Cd_Ta in tantalum disilicide (P6_222) (rich limits set by the pure elements or spontaneous vacancies, ignoring other compounds) was studied in PBEsol on r2SCAN geometries (remark: not checked against measurements), where its solution energy (Ta-rich, Cd from bulk Cd) equals 4.37 eV and its solution energy (Si-rich, Cd from bulk Cd) equals 2.62 eV.

Within optB86b-vdW on r2SCAN geometries, Li_Ta in elemental tantalum (P4_2/mnm) (the lowest of the inequivalent sites) (remark: not checked against measurements) is found to have a solution energy (against bulk Li) of 1.47 eV.

Sb_Cu in copper (Fm-3m) was studied in DFT-r2SCAN (remark: not checked against measurements), where its solution energy (against bulk Sb) equals 0.79 eV.

Na_Al in AlNTi2 (P6_3/mmc) was studied in DFT-r2SCAN (remark: not checked against measurements), where its solution energy (against bulk Na and bulk Al) equals 3.16 eV.

Rh_Ti in titanium(IV) carbide (Fm-3m) (rich limits set by the pure elements or spontaneous vacancies, ignoring other compounds) was studied in RPBE on r2SCAN geometries (remark: not checked against measurements), where its solution energy (Ti-rich, Rh from bulk Rh) equals 2.34 eV and its solution energy (C-rich, Rh from bulk Rh) equals 1.84 eV.

Be on Ni's site in Ni3Si (Pm-3m) was studied in RPBE on r2SCAN geometries (remark: not checked against measurements), where its solution energy (against bulk Be and bulk Ni) equals -0.25 eV.

manganese interstitial in amorphous Si2N2O (charge +2, Fermi level at mid-gap, mean over cells' lowest sites) was studied in DFT-r2SCAN (remark: not checked against measurements; a learned potential made the glass; the guest binds to a flaw of the glass in some cells), where its solution energy (against bulk Mn) equals 1.68 eV and its solution energy (against a free Mn atom) equals -1.54 eV.

Bi_Ta in tantalum heminitride (P-31m) (rich limits set by the pure elements or spontaneous vacancies, ignoring other compounds) was studied in DFT-r2SCAN (remark: not checked against measurements), where its solution energy (Ta-rich, Bi from bulk Bi) equals 5.67 eV and its solution energy (N-rich, Bi from bulk Bi) equals 4.13 eV.

Within HSE06 on r2SCAN geometries, nickel interstitial in amorphous SrTiO3 (charge +2, Fermi level at mid-gap, mean over cells' lowest sites) (remark: not checked against measurements; a learned potential made the glass) is found to have a solution energy (against a free Ni atom) of -4.15 eV.

Within RPBE on r2SCAN geometries, Fe_i in pentatitanium trisilicide (P6_3/mcm) (remark: not checked against measurements) is found to have a solution energy (against bulk Fe) of 1.09 eV.

Ga_Ru in ruthenium monoaluminide (Pm-3m) (rich limits set by the pure elements or spontaneous vacancies, ignoring other compounds) was studied in PBEsol on r2SCAN geometries (remark: not checked against measurements), where its solution energy (Ru-rich, Ga from bulk Ga) equals 0.40 eV and its solution energy (Al-rich, Ga from bulk Ga) equals -0.85 eV.

The bound B–vacancy pair, with the vacancy on the Ru site, in ruthenium oxide (P4_2/mnm) (B next to 3 O, including the vacancy's formation, B taken from α-rhombohedral B, removed Ru referred to the pure element) was studied in r2SCAN+rVV10 on rescaled r2SCAN geometries (remark: not checked against measurements; run without spin, though r2SCAN would give the crystal moments), where its solution energy (without zero-point energy) equals -1.07 eV.

Within PBEsol on r2SCAN geometries, Rh on N's site in TaN (P-62m) (rich limits set by the pure elements or spontaneous vacancies, ignoring other compounds) (remark: not checked against measurements; may not be converged with the cell's size) is found to have a solution energy (Ta-rich, Rh from bulk Rh) of 4.89 eV and a solution energy (N-rich, Rh from bulk Rh) of 7.58 eV.

Within RPBE on r2SCAN geometries, Zn_Nb in N3Nb4 (I4/mmm) (the lowest of the inequivalent sites, rich limits set by the pure elements or spontaneous vacancies, ignoring other compounds) (remark: not checked against measurements) is found to have a solution energy (Nb-rich, Zn from bulk Zn) of 2.04 eV and a solution energy (N-rich, Zn from bulk Zn) of 0.67 eV.

Ag on O's site in IrO2 (P42/mnm) was studied in PBEsol on r2SCAN geometries (remark: not checked against measurements), where its solution energy (against bulk Ag and O2) equals 6.84 eV.

Ti_Al in AlMo3 (Pm-3n) was studied in RPBE on r2SCAN geometries (remark: not checked against measurements), where its solution energy (against bulk Ti and bulk Al) equals 0.83 eV.

Within DFT-r2SCAN, Hf_Ti in titanium(III) nitride (Fm-3m) (rich limits set by the pure elements or spontaneous vacancies, ignoring other compounds) (remark: not checked against measurements) is found to have a solution energy (Ti-rich, Hf from bulk Hf) of -0.50 eV and a solution energy (N-rich, Hf from bulk Hf) of -2.72 eV.

W_Zr in zirconium(IV) carbide (Fm-3m) was studied in DFT-r2SCAN (remark: not checked against measurements), where its solution energy (against bulk W and bulk Zr) equals 1.89 eV.

Within r2SCAN+rVV10 on r2SCAN geometries, Ti interstitial in carbon-doped oxide (SiCOH) with CH3:Si = 2:3 (charge +2, Fermi level at mid-gap, mean over cells' lowest sites) (remark: not checked against measurements; the glass is a bond-switching model) is found to have a solution energy (against bulk Ti) of 1.71 eV and a solution energy (against a free Ti atom) of -3.16 eV.

Within r2SCAN on rescaled RPBE geometries, interstitial Br in Ni (Fm-3m) (ferromagnetic, most stable site, Br taken from Br2 gas) (remark: not checked against measurements; the small cell strains the interstitial, raising its energy; this functional tends to overestimate metals' moments) is found to have a solution energy (without zero-point energy) of 6.87 eV and a solution energy (with zero-point energy from RPBE) of 6.91 eV.

Within r2SCAN on r2SCAN+rVV10 geometries, one Ne atom in amorphous Ta2O5 network (at one cell's lowest site, centred 2.55 Å from the nearest atom of the undisturbed glass, closest contact Ne to O 2.63 Å) (remark: not checked against measurements; a learned potential made the glass) is found to have a solution energy (from the free gas, negative if bound) of 0.05 eV.

Re_Co in cobalt disilicide (Fm-3m) (rich limits set by the pure elements or spontaneous vacancies, ignoring other compounds) was studied in DFT-r2SCAN (remark: not checked against measurements), where its solution energy (Co-rich, Re from bulk Re) equals 2.22 eV and its solution energy (Si-rich, Re from bulk Re) equals 0.99 eV.

iridium interstitial in amorphous TiSi2O6 (charge +1, Fermi level at mid-gap, mean over cells' lowest sites) was studied in DFT-r2SCAN (remark: not checked against measurements; a learned potential made the glass), where its solution energy (against bulk Ir) equals 3.06 eV and its solution energy (against a free Ir atom) equals -4.04 eV.

an extra Ni atom in amorphous silicon oxycarbide with 9% C and no H (charge -1, Fermi level at mid-gap, mean over cells' lowest sites) was studied in DFT-r2SCAN (remark: not checked against measurements; the glass is a bond-switching model), where its solution energy (against bulk Ni) equals 2.95 eV and its solution energy (against a free Ni atom) equals -1.64 eV.

Within DFT-r2SCAN, Zn_Mo in molybdenum mononitride (Pnma) (rich limits set by the pure elements or spontaneous vacancies, ignoring other compounds) (remark: not checked against measurements; the perfect host can distort, which makes this less sure) is found to have a solution energy (Mo-rich, Zn from bulk Zn) of 1.53 eV and a solution energy (N-rich, Zn from bulk Zn) of 0.51 eV.

K_Al in Al3Ru2 (I4/mmm) (the lowest of the inequivalent sites) was studied in DFT-r2SCAN (remark: not checked against measurements), where its solution energy (against bulk K and bulk Al) equals 6.94 eV.

one extra Ni atom in a BPSG network with three B and two P to every 14 Si (charge 0, mean over cells' lowest sites) was studied in r2SCAN+rVV10 on r2SCAN geometries (remark: not checked against measurements; the glass is a bond-switching model), where its solution energy (against bulk Ni) equals 2.53 eV and its solution energy (against a free Ni atom) equals -2.32 eV.

Within optB86b-vdW on r2SCAN geometries, Cr_Si in rhodium monosilicide (Pnma) (rich limits set by the pure elements or spontaneous vacancies, ignoring other compounds) (remark: not checked against measurements) is found to have a solution energy (Rh-rich, Cr from bulk Cr) of 1.42 eV and a solution energy (Si-rich, Cr from bulk Cr) of 2.99 eV.

Within optB86b-vdW on r2SCAN geometries, Ta_Ti in RuTi (Pm-3m) (rich limits set by the pure elements or spontaneous vacancies, ignoring other compounds) (remark: not checked against measurements) is found to have a solution energy (Ru-rich, Ta from bulk Ta) of -0.87 eV and a solution energy (Ti-rich, Ta from bulk Ta) of 0.66 eV.

F trapped at a vacancy of B in TiB2 (P6/mmm) (F next to 3 Ti and 4 B, including the vacancy's formation, F taken from HF with release of H2, removed B referred to the pure element) was studied in DFT-r2SCAN (remark: not checked against measurements), where its solution energy (without zero-point energy) equals 6.27 eV and its solution energy (with zero-point energy) equals 6.24 eV.

gallium interstitial in amorphous W2C (relaxed from the largest voids, mean over sites) was studied in DFT-r2SCAN (remark: not checked against measurements; a learned potential made the glass; an estimate, as the glass settled further at some sites), where its solution energy (against bulk Ga) equals 1.02 eV.

Pd_Si in ruthenium monosilicide (Pm-3m) was studied in PBEsol on r2SCAN geometries (remark: not checked against measurements; may not be converged with the cell's size), where its solution energy (against bulk Pd and bulk Si) equals 1.90 eV.